[LAK on r2SCAN geometries] amorphous In-Ga-O with In:Ga = 1:1, In atom (bonded to 6 O and 1 H; to 6 O without the defect; 2.02 Å from the defect) at interstitial H (charge -1; as H on metal; nearest metals Ga at 1.5 Å, In at 2.0 Å, In at 2.8 Å, Ga at 3.1 Å and In at 3.5 Å) (remark: such values missed their lab check, which had only other elements; a learned potential made the glass; usually not the lowest form at this charge): nuclear quadrupole interaction constant C_Q(¹¹⁵In) = 192 MHz
[transition-state theory on rev-vdW-DF2//r2SCAN+rVV10] m-HfO2(-111) (clean), reaction WCl5 → WCl4* + Cl* (dissociative adsorption), 1.31 nm² cell (remark: r2SCAN+rVV10 missed its lab check on barriers): log10(k/s⁻¹) from the adsorbed state at 100 °C = 6.8, log10(k/s⁻¹) from the adsorbed state at 200 °C = 8.0, log10(k/s⁻¹) from the adsorbed state at 300 °C = 8.8, log10(k/s⁻¹) from the adsorbed state at 400 °C = 9.4
[HSE] wurtzite AlN (P63mc), C on N's site next to C on N's site, charge +3, spin 1/2, about Cs symmetry: total net spin on aluminum atoms = 0.25 electrons, total net spin on carbon atoms = 0.62 electrons, total net spin on nitrogen atoms = 0.12 electrons
[r²SCAN] silicon dangling bond with two Si neighbors and one O neighbor, near the interface between Si(001) and SiO2, 1.2 Å into the Si from interface 1, total charge +1, reaction: Si-H + H in a bond of the channel → bare Si + H2 (remark: one path at one site in one model; the reactants have a lower arrangement; the same calculation in HSE06 missed its lab check): reactant-state energy measured from the separated neutral dangling bond, H2 in vacuum and a hole at the valence band maximum of silicon = -0.45 eV
[r²SCAN] ferroelectric lithium niobate, Pt_{Nb}: Q_Bader(Pt), q = -1 = 1.72 e, Q_Bader(Pt), q = -2 = 1.47 e
[RPBE//rev-vdW-DF2] adsorbed CH3OH on Mo(110) with preadsorbed PF3 at 3.6 per nm², 1.12 nm² cell (remark: the same calculation in rev-vdW-DF2 missed its lab check on clean surfaces): E_ads (negative if bound) = -0.43 eV, change in E_ads with respect to the pristine surface (positive = less strongly bound) = -0.16 eV
[HSE] Ga7AlAs8 (F-43m), Li on Ga's site, an ordered alloy, on the 24g site with 4 As neighbours at a mean 2.46 Å (remark: a further charge may be stable): maximum stable charge state, q_max = 0.00 e, lowest charge state that is stable = -2 e
[HSE06 (relaxed in HSE06)] chlorine substituting for oxygen in amorphous indium zinc oxide with In:Zn = 5:1, mean over sites (remark: a learned potential made the glass; not checked against measurements; the sites that gave a value needn't be typical; some of the neutral vacancies are shallow in r2SCAN, and may ionise in a larger cell): Fermi level, counted upwards from the conduction band minimum, at which the ion takes two electrons and parts into a neutral O vacancy and a distant ion (charge +1) = 1.15 eV
[ωB97M-V/C-PCM//B3LYP-D4] solution-phase reaction CH3C(O)OOH + SiF2(OH)(CH3) → CH3COOH + SiF2(OH)(OCH3) (solvent: water), undissociated molecules at 1 mol/L in pure water, no explicit solvent (remark: checked against only a few measurements): Gibbs free energy of reaction at 25 °C = -319.0 kJ mol⁻¹
[r2SCAN+rVV10] shorted metal-insulator-metal capacitor with MoSi2(110) electrodes and a wurtzite ZnO(0001) dielectric, 8 cation planes thick, tetragonal MoSi2 strained to fit the film, abrupt single-domain model (remark: not checked against measurements; the electrode is strained by up to 5.6%; carriers spilled into the film in r2SCAN+rVV10, so barriers and fields reflect a pinned band edge, not the interface): P⊥ (E = 0, mid-film structure, vs. layered hexagonal) = 87.8 μC/cm², D at the film center = 90.0 μC/cm²
[r2SCAN+rVV10] shorted MIM capacitor with a wurtzite Al0.86B0.14N(0001) dielectric and Ir(111) electrodes, 8 cation planes thick, ordered alloy with zigzag chains of the rarer cation, fcc Ir strained to fit the film, abrupt single-domain model (remark: not checked against measurements): P⊥ (E = 0, mid-film structure, vs. layered hexagonal) = 136.3 μC/cm², D at the film center = 134.6 μC/cm², through-thickness strain in the middle of the film relative to bulk strained to the same in-plane lattice = -0.1 %, average out-of-plane polar displacement of cations relative to anions in the bulk = 0.56 Å
[r2SCAN+rVV10] pristine palladium (111) substrate, C atom (in C2H5Al; bonded to 2 H, C and Al) of reacted AlEt3 (split into C2H5Al (on Pd) and 2 × C2H5 (on Pd)), coverage 0.95 per nm² (remark: other products may be lower): C–H bond length = 1.10 Å, carbon–carbon bond length = 1.54 Å, C–Al bond length = 1.96 Å, vertical offset Δz from the highest non-H atom of the pre-adsorption surface = 3.7 Å
[rev-vdW-DF2 on r2SCAN+rVV10 geometries] amorphous LaAlO3, reaction La-O + H2 → La-H + H-O of one molecule with one La-O bond, at one 2.64 Å bond picked as typical, with the attacked La bonded to 7 O, and the leaving O to 2 Al and 1 La at angles of 92° and 113° to the bond (remark: the same calculation in r2SCAN+rVV10 missed its lab check on reaction energies; a learned potential made the glass; other bonds change too; the search is unsure in glasses with a metal; the attacked bond doesn't fully break): reaction energy ΔE referenced to the isolated molecule and the bare glass, negative if favorable = 1.44 eV
[r2SCAN with semicore states] amorphous In-Zn-O with In:Zn = 1:2, Zn atom (bonded to 4 O at 1.95 to 2.03 Å), defect-free, quenched sample 5 (remark: such values missed their lab check; a learned potential made the glass): QCC C_Q for Zn-67 = 24.6 MHz
[HSE] HfSiO4 (I41/amd), Sb migration by the interstitial mechanism, path: the lowest for long-range travel along one line, charge -1 (remark: not checked against measurements): migration barrier = 0.63 eV
[LAK on r2SCAN geometries] amorphous Ga-Zn oxide (Ga:Zn = 1:1), Ga atom (bonded to 4 O; 3.74 Å from the defect) at an O vacancy holding two H (charge 0; as two H on metals; the missing O was bonded to 1 Ga and 2 Zn; nearest metals Ga at 1.8 Å, Zn at 2.0 Å, Zn at 2.1 Å, Zn at 2.8 Å and Zn at 3.7 Å) (remark: such values missed their lab check; a learned potential made the glass): ⁷¹Ga QCC (C_Q) = 13.8 MHz